Relaxed structures from a DFT study of W on Si's site at the C core of the basal 90° Shockley partial in SiC (P63mc)

They can include metastable forms and reference structures, such as a clean host or a free molecule. Learned potentials proposed many of the starting structures, and made any amorphous part.

The defect in the dipole's cell (C448Si447W, charge -2), relaxed in r2SCAN:
896
Lattice="19.5304 -20.1947 -1.4829 17.7455 20.1947 1.5496 0 0 12.3107" pbc="T T T"
C 7.026 -2.973 -0.074
Si 5.33 -2.262 -0.079
C 19.11 -17.97 0.004
Si 20.904 -17.347 -0.002
C 20.989 -15.451 0.014
C 15.695 -15.423 0.017
Si 17.463 -14.803 0.018
Si 22.778 -14.825 0.018
C 17.502 -12.907 0.028
C 22.818 -12.919 0.033
Si 15.736 -12.279 0.028
Si 21.043 -12.284 0.032
C 10.429 -10.419 0.027
C 15.737 -10.397 0.036
C 21.053 -10.389 0.041
Si 13.962 -9.782 0.036
Si 19.273 -9.759 0.041
Si 24.62 -9.738 0.047
C 8.648 -7.953 0.008
C 13.941 -7.901 0.045
C 19.25 -7.863 0.05
Si 10.419 -7.356 0.035
C 31.815 -5.314 0.045
Si 6.941 -4.854 -0.03
Si 28.181 -4.55 0.047
C 33.743 -2.812 0.029
C 28.171 -2.584 0.037
Si 31.97 -2.14 0.027
Si 26.39 -12.304 0.05
C 26.401 -10.39 0.051
C 24.616 -7.825 0.052
C 29.973 -7.818 0.055
Si 15.696 -7.26 0.05
Si 21.022 -7.226 0.052
Si 26.401 -7.162 0.055
C 10.41 -5.504 0.05
C 15.643 -5.376 0.064
C 20.966 -5.338 0.061
C 26.384 -5.248 0.058
Si 12.136 -4.811 0.059
Si 17.392 -4.727 0.065
Si 22.737 -4.685 0.062
C 12.076 -2.926 0.083
C 17.275 -2.835 0.077
C 22.612 -2.797 0.07
Si 10.313 -2.357 0.072
Si 15.482 -2.219 0.088
Si 20.79 -2.183 0.071
Si 26.207 -2.05 0.07
C 10.018 -0.499 0.128
C 15.257 -0.333 0.109
C 20.553 -0.303 0.076
C 25.78 -0.223 0.111
Si 13.435 0.277 0.141
Si 18.761 0.322 0.08
Si 24.022 0.36 0.084
Si 4.749 0.272 1.404
Si 18.246 -17.334 1.545
Si 7.769 -7.35 1.541
C 7.779 -5.486 1.531
C 4.435 -2.886 1.477
Si 7.824 -2.45 1.528
Si 2.71 -2.219 1.479
C 7.793 -0.616 1.487
C 2.919 -0.322 1.451
C 29.663 -0.184 1.512
Si 36.686 0.331 1.545
Si 31.422 0.382 1.541
C 4.947 2.178 1.466
Si 6.769 2.797 1.51
C 6.821 4.695 1.519
Si 10.43 10.45 1.545
C 15.8 12.31 1.539
C 21.101 12.281 1.541
Si 17.584 12.931 1.537
Si 22.874 12.883 1.541
Si 12.242 12.984 1.537
C 17.645 14.822 1.524
C 22.912 14.763 1.524
Si 19.434 15.449 1.518
Si 14.099 15.49 1.524
C 19.557 17.345 1.496
Si 17.813 17.995 1.502
C 23.659 -15.469 1.555
C 18.334 -15.441 1.555
Si 14.832 -14.781 1.558
Si 20.112 -14.812 1.556
C 14.859 -12.894 1.566
C 20.155 -12.912 1.568
C 25.489 -12.934 1.586
Si 13.09 -12.278 1.565
Si 18.384 -12.283 1.569
Si 23.712 -12.287 1.576
C 13.088 -10.407 1.571
C 18.39 -10.394 1.577
C 23.726 -10.384 1.584
Si 11.312 -9.81 1.568
Si 16.613 -9.766 1.577
Si 21.942 -9.749 1.582
Si 27.292 -9.735 1.593
C 11.3 -7.944 1.573
C 16.588 -7.875 1.587
C 21.928 -7.848 1.59
C 27.297 -7.811 1.593
Si 13.051 -7.296 1.583
Si 18.352 -7.242 1.59
Si 23.707 -7.201 1.592
Si 29.079 -7.154 1.592
C 13.013 -5.419 1.598
C 18.293 -5.355 1.601
C 23.663 -5.308 1.599
C 29.093 -5.226 1.587
Si 9.54 -4.889 1.58
Si 14.748 -4.751 1.604
Si 20.053 -4.71 1.601
Si 25.445 -4.631 1.6
Si 30.925 -4.648 1.582
C 9.547 -3.029 1.616
C 14.64 -2.857 1.622
C 19.927 -2.82 1.61
C 31.007 -2.756 1.571
C 25.342 -2.743 1.608
Si 12.851 -2.257 1.634
Si 18.123 -2.2 1.615
Si 34.671 -2.183 1.564
Si 23.483 -2.146 1.609
Si 29.211 -2.02 1.563
C 17.907 -0.315 1.623
C 23.18 -0.278 1.62
C 34.893 -0.291 1.55
Si 16.101 0.308 1.639
Si 21.403 0.336 1.614
C 10.503 2.1 1.627
C 15.933 2.203 1.616
C 21.24 2.23 1.601
C 31.595 2.276 1.557
C 26.428 2.382 1.595
Si 12.307 2.769 1.622
Si 17.699 2.836 1.605
Si 22.988 2.869 1.597
Si 33.36 2.879 1.559
Si 28.165 3.003 1.563
C 12.239 4.676 1.587
C 17.613 4.727 1.587
C 22.919 4.758 1.585
C 28.18 4.864 1.568
Si 8.632 5.3 1.562
Si 14.024 5.335 1.585
Si 19.381 5.362 1.584
Si 24.669 5.417 1.581
Si 29.947 5.441 1.569
C 8.639 7.228 1.553
C 13.993 7.242 1.569
C 19.338 7.257 1.571
C 24.643 7.295 1.574
C 29.955 7.317 1.575
Si 12.207 7.874 1.565
Si 17.56 7.879 1.568
Si 22.872 7.887 1.571
Si 28.179 7.912 1.574
C 12.207 9.784 1.551
C 17.55 9.77 1.555
C 22.857 9.762 1.561
Si 15.777 10.41 1.552
Si 21.091 10.392 1.555
Si 26.398 10.374 1.566
C 12.536 -0.377 1.693
Si 10.624 0.183 1.741
Si 26.643 0.511 1.664
Si 5.295 -2.271 3.027
C 5.473 -0.364 2.997
Si 2.062 0.317 3.002
Si 7.249 0.251 2.964
Si 28.799 0.531 3.039
C 7.64 2.121 3.036
C 2.243 2.211 3.018
Si 4.052 2.825 3.013
C 16.9 17.361 3.045
C 19.109 -17.97 3.083
Si 20.901 -17.346 3.08
C 20.988 -15.45 3.093
C 15.695 -15.423 3.095
Si 17.464 -14.803 3.096
Si 22.776 -14.824 3.097
C 17.503 -12.907 3.106
C 22.817 -12.918 3.112
Si 15.736 -12.279 3.106
Si 21.042 -12.284 3.11
Si 26.39 -12.303 3.13
C 10.429 -10.419 3.103
C 15.737 -10.397 3.114
C 21.053 -10.389 3.119
C 26.4 -10.389 3.13
Si 13.962 -9.781 3.112
Si 19.272 -9.759 3.118
Si 24.62 -9.738 3.125
C 8.647 -7.954 3.084
C 13.94 -7.9 3.12
C 19.25 -7.863 3.127
C 24.616 -7.825 3.13
C 29.973 -7.818 3.132
Si 10.416 -7.351 3.106
Si 15.695 -7.259 3.126
Si 21.022 -7.226 3.13
Si 26.401 -7.162 3.132
C 10.403 -5.494 3.12
C 15.641 -5.374 3.139
C 20.966 -5.338 3.138
C 31.815 -5.314 3.123
C 26.384 -5.248 3.136
Si 6.919 -4.881 3.071
Si 12.132 -4.811 3.14
Si 17.389 -4.726 3.141
Si 22.737 -4.685 3.139
Si 28.181 -4.55 3.124
C 6.969 -3.027 3.054
C 22.612 -2.797 3.147
C 33.743 -2.812 3.106
C 28.172 -2.584 3.114
Si 20.791 -2.183 3.148
Si 31.971 -2.141 3.105
Si 26.208 -2.05 3.147
C 32.263 -0.261 3.083
Si 34.043 0.347 3.09
C 18.599 2.216 3.144
C 34.214 2.24 3.096
C 23.857 2.257 3.138
C 29.011 2.398 3.096
Si 9.529 2.686 3.137
Si 20.356 2.849 3.138
Si 25.574 2.948 3.133
Si 30.763 2.933 3.097
C 9.521 4.625 3.113
C 14.934 4.71 3.127
C 20.273 4.737 3.124
C 25.546 4.823 3.121
C 30.817 4.816 3.106
Si 5.926 5.349 3.057
Si 11.319 5.299 3.12
Si 16.71 5.353 3.123
Si 22.034 5.375 3.122
Si 27.303 5.453 3.109
C 11.31 7.223 3.103
C 16.67 7.252 3.109
C 21.995 7.265 3.111
C 27.295 7.321 3.111
Si 9.532 7.876 3.093
Si 14.886 7.875 3.106
Si 20.222 7.879 3.107
Si 25.521 7.902 3.111
C 9.538 9.795 3.083
C 14.882 9.774 3.092
C 20.207 9.764 3.095
C 25.511 9.768 3.105
Si 13.105 10.423 3.088
Si 18.439 10.401 3.092
Si 23.74 10.38 3.098
C 13.127 12.331 3.078
C 18.456 12.297 3.078
C 23.741 12.257 3.085
Si 14.919 12.948 3.076
Si 20.233 12.913 3.077
C 14.977 14.841 3.065
C 20.288 14.802 3.061
Si 22.068 15.413 3.059
Si 16.777 15.466 3.06
C 12.064 -2.923 3.172
C 17.268 -2.834 3.152
Si 10.295 -2.387 3.2
Si 15.472 -2.218 3.161
C 15.231 -0.333 3.179
C 20.554 -0.302 3.153
C 25.782 -0.223 3.188
Si 13.395 0.275 3.216
Si 18.761 0.322 3.156
Si 24.023 0.36 3.161
C 13.238 2.17 3.167
Si 15.016 2.816 3.151
C 9.827 -0.555 3.451
C 8.248 -0.555 4.237
Si 7.868 -2.398 4.546
Si 4.675 0.297 4.532
Si 18.246 -17.334 4.625
C 23.656 -15.464 4.637
C 18.334 -15.44 4.633
Si 14.832 -14.781 4.635
Si 20.111 -14.811 4.635
C 14.859 -12.894 4.643
C 20.154 -12.911 4.646
Si 13.09 -12.278 4.642
Si 18.384 -12.283 4.646
C 13.088 -10.407 4.648
Si 11.312 -9.81 4.643
C 11.299 -7.944 4.645
Si 7.767 -7.363 4.622
C 7.778 -5.509 4.612
C 4.413 -2.889 4.568
C 31.007 -2.756 4.648
Si 2.693 -2.219 4.569
Si 34.67 -2.183 4.643
Si 29.211 -2.021 4.641
C 2.881 -0.32 4.555
C 34.891 -0.291 4.63
C 29.664 -0.184 4.59
Si 36.683 0.331 4.628
Si 31.422 0.382 4.618
C 4.918 2.19 4.558
C 31.596 2.276 4.634
Si 6.753 2.795 4.572
Si 33.36 2.879 4.636
Si 28.165 3.002 4.641
C 6.813 4.695 4.597
C 28.18 4.864 4.645
Si 8.625 5.295 4.64
Si 29.947 5.441 4.646
C 8.637 7.226 4.631
C 13.991 7.241 4.646
C 19.338 7.257 4.648
Si 12.205 7.87 4.641
Si 17.56 7.878 4.645
Si 22.872 7.886 4.648
C 12.206 9.782 4.628
C 17.55 9.77 4.633
C 22.856 9.762 4.637
Si 10.43 10.45 4.622
Si 15.777 10.409 4.629
Si 21.088 10.389 4.633
Si 26.398 10.374 4.643
C 15.799 12.309 4.617
C 21.095 12.275 4.619
Si 17.583 12.931 4.615
Si 22.866 12.874 4.621
Si 12.241 12.984 4.614
C 22.896 14.746 4.607
C 17.643 14.822 4.602
Si 19.432 15.448 4.597
Si 14.099 15.49 4.602
C 19.552 17.346 4.576
Si 17.808 17.994 4.58
C 18.005 19.89 4.567
C 25.489 -12.936 4.665
Si 23.712 -12.287 4.655
C 18.389 -10.393 4.655
C 23.726 -10.384 4.662
Si 16.613 -9.766 4.654
Si 21.942 -9.749 4.66
Si 27.292 -9.735 4.671
C 16.588 -7.875 4.663
C 21.928 -7.848 4.667
C 27.297 -7.811 4.671
Si 13.052 -7.299 4.658
Si 18.351 -7.242 4.667
Si 23.707 -7.201 4.67
Si 29.079 -7.154 4.67
C 13.015 -5.423 4.674
C 18.292 -5.355 4.676
C 23.663 -5.308 4.676
C 29.093 -5.226 4.664
Si 9.537 -4.916 4.667
Si 14.749 -4.752 4.68
Si 20.053 -4.71 4.678
Si 25.445 -4.631 4.677
Si 30.925 -4.648 4.66
C 9.546 -3.081 4.717
C 14.643 -2.859 4.699
C 19.927 -2.82 4.685
C 25.342 -2.743 4.686
Si 12.857 -2.26 4.718
Si 18.122 -2.2 4.689
Si 23.483 -2.146 4.686
C 17.904 -0.315 4.695
C 23.181 -0.278 4.697
Si 16.095 0.308 4.708
Si 21.404 0.336 4.69
Si 26.643 0.511 4.743
C 10.498 2.088 4.704
C 15.933 2.202 4.69
C 21.241 2.23 4.678
C 26.428 2.382 4.673
Si 12.298 2.769 4.696
Si 17.699 2.836 4.68
Si 22.989 2.869 4.675
C 12.234 4.673 4.664
C 17.613 4.726 4.664
C 22.919 4.758 4.662
Si 14.02 5.333 4.662
Si 19.381 5.362 4.661
Si 24.669 5.417 4.659
C 24.643 7.295 4.651
C 29.955 7.317 4.652
Si 28.179 7.912 4.651
C 12.55 -0.378 4.785
Si 10.671 0.185 4.9
Si 7.47 0.211 5.867
C 5.598 -0.361 6.004
Si 6.931 -4.862 6.135
C 7.002 -2.987 6.094
Si 5.322 -2.26 6.085
Si 2.049 0.321 6.096
Si 28.799 0.531 6.116
C 7.676 2.112 6.077
C 2.236 2.215 6.104
Si 4.045 2.834 6.1
Si 5.927 5.346 6.136
C 14.977 14.841 6.143
C 20.282 14.8 6.141
Si 22.059 15.41 6.141
Si 16.776 15.466 6.139
C 16.898 17.362 6.125
C 19.107 -17.968 6.164
Si 20.899 -17.343 6.162
C 15.694 -15.423 6.173
C 20.987 -15.448 6.174
Si 17.463 -14.803 6.174
Si 22.776 -14.823 6.178
C 17.503 -12.907 6.183
C 22.817 -12.918 6.191
Si 15.736 -12.279 6.183
Si 21.042 -12.283 6.188
Si 26.391 -12.304 6.208
C 10.43 -10.421 6.18
C 15.737 -10.397 6.191
C 21.053 -10.389 6.196
C 26.401 -10.39 6.208
Si 13.962 -9.783 6.189
Si 19.272 -9.758 6.196
Si 24.62 -9.739 6.203
C 8.649 -7.961 6.164
C 13.941 -7.903 6.196
C 19.25 -7.863 6.204
C 24.616 -7.825 6.208
C 29.973 -7.818 6.21
Si 10.42 -7.362 6.186
Si 15.696 -7.261 6.203
Si 21.022 -7.226 6.207
Si 26.401 -7.162 6.21
C 10.411 -5.511 6.201
C 15.643 -5.376 6.215
C 20.966 -5.338 6.215
C 31.815 -5.314 6.2
C 26.384 -5.248 6.213
Si 12.138 -4.823 6.218
Si 17.392 -4.727 6.217
Si 22.737 -4.685 6.217
Si 28.181 -4.55 6.202
C 17.274 -2.835 6.228
C 22.613 -2.797 6.224
C 33.743 -2.811 6.185
C 28.171 -2.584 6.192
Si 15.482 -2.219 6.236
Si 20.791 -2.183 6.224
Si 31.97 -2.14 6.183
Si 26.208 -2.05 6.225
C 20.555 -0.303 6.227
C 32.261 -0.261 6.161
Si 18.763 0.322 6.229
Si 34.041 0.348 6.169
Si 24.023 0.36 6.239
C 13.243 2.171 6.238
C 18.6 2.216 6.219
C 34.213 2.24 6.175
C 23.857 2.257 6.215
C 29.011 2.398 6.174
Si 9.543 2.693 6.209
Si 15.019 2.818 6.225
Si 20.356 2.849 6.215
Si 25.573 2.948 6.211
Si 30.763 2.933 6.175
C 9.527 4.63 6.191
C 14.935 4.711 6.203
C 20.274 4.737 6.201
C 25.546 4.823 6.199
C 30.817 4.815 6.183
Si 11.321 5.301 6.197
Si 16.711 5.353 6.2
Si 22.034 5.375 6.199
Si 27.303 5.452 6.187
C 11.311 7.224 6.181
C 16.671 7.252 6.186
C 21.995 7.264 6.188
C 27.295 7.321 6.189
Si 9.532 7.875 6.17
Si 14.886 7.875 6.182
Si 20.222 7.879 6.185
Si 25.521 7.901 6.188
C 9.538 9.795 6.161
C 14.882 9.774 6.169
C 20.206 9.763 6.174
C 25.511 9.767 6.182
Si 13.105 10.423 6.165
Si 18.438 10.401 6.169
Si 23.739 10.376 6.176
C 13.127 12.331 6.155
C 18.455 12.296 6.156
C 23.738 12.251 6.163
Si 14.919 12.948 6.153
Si 20.231 12.912 6.155
C 12.082 -2.937 6.252
Si 10.318 -2.411 6.281
C 15.249 -0.333 6.254
C 25.781 -0.223 6.266
Si 13.423 0.276 6.294
C 9.897 -0.576 6.554
C 8.318 -0.562 7.257
C 4.433 -2.881 7.632
Si 7.894 -2.393 7.607
Si 2.709 -2.217 7.64
C 2.932 -0.32 7.614
Si 4.76 0.289 7.574
C 4.94 2.184 7.625
Si 6.777 2.772 7.625
Si 18.244 -17.332 7.704
C 23.663 -15.472 7.713
C 18.333 -15.439 7.712
Si 14.832 -14.781 7.713
Si 20.111 -14.81 7.713
C 14.86 -12.894 7.721
C 20.154 -12.911 7.725
C 25.492 -12.943 7.742
Si 13.091 -12.279 7.72
Si 18.383 -12.283 7.724
Si 23.714 -12.29 7.733
C 13.089 -10.409 7.726
C 18.389 -10.393 7.733
C 23.727 -10.386 7.74
Si 11.313 -9.814 7.721
Si 16.613 -9.766 7.732
Si 21.943 -9.75 7.738
Si 27.292 -9.734 7.748
C 11.303 -7.951 7.725
C 16.587 -7.876 7.741
C 21.928 -7.849 7.745
C 27.297 -7.811 7.749
Si 7.768 -7.361 7.696
Si 13.055 -7.305 7.736
Si 18.352 -7.242 7.744
Si 23.707 -7.201 7.748
Si 29.079 -7.154 7.747
C 7.78 -5.504 7.681
C 29.093 -5.226 7.742
Si 9.543 -4.926 7.743
Si 30.925 -4.648 7.738
C 31.007 -2.756 7.726
Si 34.669 -2.183 7.722
Si 29.211 -2.02 7.719
C 34.889 -0.29 7.711
C 29.662 -0.184 7.668
Si 36.679 0.333 7.71
Si 31.421 0.382 7.696
C 31.595 2.276 7.712
Si 33.359 2.879 7.715
Si 28.165 3.002 7.718
C 6.823 4.681 7.668
C 12.24 4.676 7.741
C 17.615 4.728 7.741
C 22.919 4.758 7.74
C 28.18 4.864 7.723
Si 8.63 5.296 7.714
Si 14.024 5.335 7.738
Si 19.382 5.363 7.738
Si 24.669 5.417 7.736
Si 29.948 5.44 7.724
C 8.638 7.226 7.708
C 13.993 7.243 7.724
C 19.339 7.257 7.726
C 24.643 7.294 7.728
C 29.956 7.317 7.73
Si 12.206 7.872 7.717
Si 17.561 7.879 7.723
Si 22.871 7.885 7.726
Si 28.18 7.911 7.728
C 12.207 9.783 7.705
C 17.55 9.77 7.71
C 22.856 9.76 7.716
Si 15.777 10.41 7.706
Si 21.09 10.39 7.711
Si 26.399 10.369 7.722
Si 10.43 10.45 7.699
C 15.799 12.309 7.694
C 21.098 12.278 7.697
Si 17.582 12.93 7.693
Si 22.871 12.878 7.698
Si 12.241 12.984 7.692
C 17.642 14.822 7.681
C 22.905 14.755 7.682
Si 19.429 15.447 7.678
Si 14.098 15.49 7.68
C 19.546 17.344 7.661
Si 17.803 17.995 7.664
C 17.998 19.891 7.655
C 13.023 -5.432 7.75
C 18.293 -5.356 7.754
C 23.663 -5.308 7.754
Si 14.755 -4.756 7.757
Si 20.054 -4.711 7.755
Si 25.445 -4.631 7.755
C 9.562 -3.096 7.792
C 14.66 -2.863 7.775
C 19.93 -2.821 7.763
C 25.342 -2.743 7.764
Si 12.881 -2.266 7.793
Si 18.127 -2.201 7.766
Si 23.482 -2.146 7.764
C 17.916 -0.316 7.769
C 23.179 -0.278 7.775
Si 16.117 0.308 7.78
Si 21.402 0.336 7.768
Si 26.642 0.511 7.821
C 10.517 2.081 7.777
C 15.939 2.203 7.764
C 21.24 2.23 7.756
C 26.427 2.382 7.75
Si 12.31 2.771 7.769
Si 17.703 2.837 7.756
Si 22.988 2.868 7.752
C 12.598 -0.38 7.858
Si 10.732 0.169 7.983
Si 7.518 0.2 8.921
C 5.645 -0.367 9.072
C 7.701 2.105 9.15
C 19.11 -17.969 9.239
Si 20.904 -17.346 9.235
C 20.989 -15.45 9.249
C 8.649 -7.959 9.24
Si 6.934 -4.863 9.206
C 7.01 -2.991 9.154
Si 5.337 -2.261 9.156
C 32.26 -0.26 9.239
Si 2.078 0.319 9.162
Si 34.039 0.348 9.248
Si 28.798 0.53 9.194
C 2.248 2.213 9.177
Si 4.061 2.823 9.172
Si 5.933 5.335 9.208
Si 9.534 7.877 9.246
C 9.538 9.796 9.238
C 14.883 9.775 9.247
Si 13.106 10.424 9.242
Si 18.439 10.402 9.247
C 13.127 12.332 9.232
C 18.457 12.297 9.234
C 23.739 12.251 9.24
Si 14.919 12.948 9.231
Si 20.233 12.914 9.233
C 14.976 14.841 9.221
C 20.288 14.803 9.218
Si 22.067 15.416 9.214
Si 16.775 15.465 9.218
C 16.896 17.361 9.205
C 15.694 -15.423 9.251
Si 17.463 -14.802 9.252
Si 22.779 -14.826 9.253
C 17.502 -12.907 9.261
C 22.818 -12.92 9.268
Si 15.736 -12.279 9.261
Si 21.043 -12.284 9.265
Si 26.392 -12.305 9.284
C 10.43 -10.42 9.259
C 15.737 -10.397 9.269
C 21.054 -10.389 9.274
C 26.401 -10.39 9.285
Si 13.962 -9.783 9.268
Si 19.272 -9.759 9.274
Si 24.621 -9.739 9.28
C 13.941 -7.903 9.276
C 19.25 -7.863 9.282
C 24.616 -7.825 9.286
C 29.973 -7.817 9.288
Si 10.422 -7.366 9.263
Si 15.696 -7.261 9.282
Si 21.022 -7.227 9.285
Si 26.401 -7.162 9.288
C 10.418 -5.517 9.277
C 15.645 -5.378 9.294
C 20.966 -5.338 9.293
C 31.814 -5.314 9.278
C 26.384 -5.248 9.291
Si 12.149 -4.831 9.293
Si 17.394 -4.728 9.296
Si 22.737 -4.685 9.294
Si 28.18 -4.55 9.28
C 12.11 -2.954 9.321
C 17.281 -2.837 9.306
C 22.612 -2.797 9.302
C 33.742 -2.812 9.263
C 28.171 -2.584 9.269
Si 10.357 -2.429 9.341
Si 15.493 -2.221 9.314
Si 20.791 -2.184 9.303
Si 31.969 -2.14 9.261
Si 26.207 -2.05 9.303
C 15.283 -0.334 9.324
C 20.554 -0.303 9.308
C 25.779 -0.223 9.344
Si 18.762 0.321 9.31
Si 24.021 0.36 9.317
C 13.261 2.175 9.31
C 18.599 2.215 9.299
C 34.212 2.241 9.253
C 23.856 2.257 9.293
C 29.01 2.398 9.251
Si 9.566 2.702 9.275
Si 15.03 2.823 9.301
Si 20.356 2.848 9.293
Si 25.573 2.948 9.289
Si 30.762 2.933 9.253
C 9.535 4.635 9.264
C 14.941 4.715 9.28
C 20.273 4.737 9.28
C 25.546 4.823 9.276
C 30.816 4.815 9.261
Si 11.328 5.307 9.272
Si 16.715 5.356 9.277
Si 22.034 5.375 9.277
Si 27.303 5.452 9.265
C 11.314 7.228 9.258
C 16.673 7.254 9.264
C 21.995 7.264 9.266
C 27.296 7.321 9.266
Si 14.888 7.878 9.259
Si 20.222 7.879 9.263
Si 25.521 7.9 9.266
C 20.207 9.764 9.251
C 25.511 9.765 9.261
Si 23.739 10.376 9.253
Si 13.48 0.28 9.352
C 9.985 -0.602 9.579
C 8.457 -0.61 10.232
C 4.439 -2.887 10.702
Si 7.916 -2.4 10.656
Si 2.718 -2.216 10.713
C 2.946 -0.32 10.685
C 29.662 -0.183 10.746
Si 4.8 0.274 10.65
C 4.957 2.176 10.703
Si 6.787 2.758 10.691
C 6.832 4.672 10.748
C 19.555 17.346 10.733
Si 17.811 17.995 10.738
C 18.015 19.891 10.725
Si 18.246 -17.334 10.779
C 23.664 -15.473 10.788
C 18.333 -15.44 10.788
Si 14.832 -14.781 10.791
Si 20.112 -14.812 10.789
C 14.86 -12.894 10.799
C 20.154 -12.912 10.802
C 25.492 -12.941 10.816
Si 13.091 -12.278 10.798
Si 18.384 -12.283 10.802
Si 23.714 -12.29 10.809
C 13.088 -10.408 10.805
C 18.39 -10.393 10.811
C 23.727 -10.386 10.817
Si 11.313 -9.812 10.801
Si 16.613 -9.766 10.81
Si 21.943 -9.75 10.815
Si 27.292 -9.735 10.826
C 11.301 -7.947 10.807
C 16.588 -7.876 10.82
C 21.928 -7.849 10.823
C 27.297 -7.811 10.826
Si 7.768 -7.358 10.773
Si 13.054 -7.302 10.818
Si 18.352 -7.242 10.823
Si 23.707 -7.201 10.825
Si 29.079 -7.154 10.825
C 7.783 -5.501 10.756
C 13.021 -5.428 10.834
C 18.293 -5.356 10.834
C 23.663 -5.308 10.832
C 29.093 -5.226 10.82
Si 9.549 -4.926 10.816
Si 14.756 -4.756 10.837
Si 20.054 -4.711 10.834
Si 25.445 -4.631 10.833
Si 30.925 -4.648 10.816
C 9.575 -3.105 10.848
C 19.929 -2.821 10.843
C 31.006 -2.756 10.804
C 25.342 -2.743 10.841
Si 18.126 -2.201 10.848
Si 34.671 -2.183 10.798
Si 23.482 -2.146 10.842
Si 29.21 -2.02 10.797
C 34.893 -0.291 10.785
Si 21.402 0.336 10.847
Si 36.686 0.332 10.781
Si 31.42 0.382 10.775
C 10.547 2.104 10.836
C 15.936 2.203 10.847
C 21.24 2.23 10.834
C 31.594 2.276 10.79
C 26.427 2.382 10.828
Si 12.33 2.786 10.839
Si 17.701 2.837 10.837
Si 22.988 2.868 10.831
Si 33.359 2.88 10.792
Si 28.165 3.002 10.796
C 12.25 4.687 10.817
C 17.614 4.727 10.82
C 22.919 4.758 10.818
C 28.18 4.864 10.801
Si 8.636 5.299 10.787
Si 14.031 5.341 10.815
Si 19.382 5.363 10.816
Si 24.669 5.417 10.814
Si 29.947 5.441 10.802
C 8.64 7.227 10.785
C 13.996 7.247 10.801
C 19.339 7.257 10.804
C 24.643 7.294 10.807
C 29.956 7.317 10.808
Si 12.21 7.876 10.794
Si 17.561 7.88 10.801
Si 22.872 7.886 10.804
Si 28.18 7.911 10.806
C 12.208 9.785 10.783
C 17.55 9.771 10.789
C 22.856 9.761 10.794
Si 15.777 10.41 10.785
Si 21.09 10.391 10.788
Si 26.398 10.371 10.799
Si 10.43 10.451 10.777
C 15.8 12.31 10.772
C 21.099 12.278 10.774
Si 17.584 12.931 10.771
Si 22.872 12.879 10.774
Si 12.241 12.984 10.77
C 17.645 14.822 10.758
C 22.908 14.755 10.756
Si 19.434 15.449 10.753
Si 14.098 15.49 10.758
C 14.665 -2.864 10.855
Si 12.89 -2.265 10.864
C 12.673 -0.375 10.897
C 17.912 -0.317 10.855
C 23.179 -0.278 10.853
Si 16.11 0.308 10.868
Si 26.641 0.511 10.898
Si 10.859 0.189 10.963
C 5.624 -0.4 12.154
W 7.901 0.205 12.161
Si 2.076 0.317 12.228
C 2.25 2.211 12.25
Si 4.063 2.821 12.244
C 32.262 -0.261 12.316
Si 34.042 0.348 12.323
Si 28.798 0.531 12.273
C 7.746 2.197 12.286
C 34.213 2.241 12.329
C 29.01 2.398 12.329
Si 30.762 2.933 12.331
C 9.549 4.657 12.341
C 30.816 4.815 12.339
Si 5.933 5.337 12.285
Si 27.303 5.453 12.343
C 11.317 7.234 12.335
C 16.672 7.253 12.342
C 21.995 7.265 12.344
C 27.295 7.321 12.345
Si 9.535 7.877 12.325
Si 14.888 7.877 12.339
Si 20.222 7.879 12.341
Si 25.521 7.902 12.344
C 9.538 9.796 12.316
C 14.883 9.775 12.326
C 20.207 9.765 12.329
C 25.512 9.768 12.339
Si 13.106 10.424 12.321
Si 18.439 10.402 12.325
Si 23.739 10.378 12.331
C 13.127 12.332 12.31
C 18.457 12.297 12.312
C 23.74 12.254 12.317
Si 14.919 12.948 12.309
Si 20.234 12.914 12.31
C 14.977 14.841 12.298
C 20.29 14.802 12.294
Si 22.07 15.415 12.287
Si 16.777 15.466 12.294
C 16.899 17.361 12.279
C 13.245 2.173 12.398
C 18.598 2.216 12.378
C 23.857 2.257 12.371
Si 9.629 2.748 12.359
Si 15.021 2.819 12.384
Si 20.355 2.848 12.372
Si 25.573 2.948 12.366
C 14.937 4.713 12.36
C 20.273 4.737 12.358
C 25.546 4.823 12.354
Si 11.34 5.318 12.35
Si 16.713 5.354 12.356
Si 22.034 5.375 12.355
C 18.014 19.891 13.797
